First-principles data

Calculations on the reaction GeH3SiH3(g) + H* → GeH3* + SiH4(g) (exchange with a surface group; the molecule's Ge atom gives one of its own H atoms to the leaving group, and takes the surface's) at a surface Si atom on (2×1) phase of H-capped Si(001) (in-plane supercell area of 2.36 nm²) with r2SCAN+rVV10 (remark: its k-points omit Γ, so the gap may be too wide) yield a highest occupied level of the slab (before the step, relative to vacuum) of -5.38 eV, a lowest unoccupied level of the slab (before the step, relative to vacuum) of -3.40 eV, a highest occupied level of the slab (after the step, with any gaseous product gone, relative to vacuum) of -5.39 eV and a lowest unoccupied level of the slab (after the step, with any gaseous product gone, relative to vacuum) of -3.41 eV.

Calculations on an ordered monolayer of the thiol C6H6S (R-SH → RS* + ½ H2, R = phenyl) on clean Re(0001) with BEEF-vdW on rev-vdW-DF2 geometries (remark: not checked against measurements; a small difference, which magnifies errors) yield a reaction energy per added molecule (on going from 4.36 to 5.08 per nm², negative if favourable) of -1.4 eV.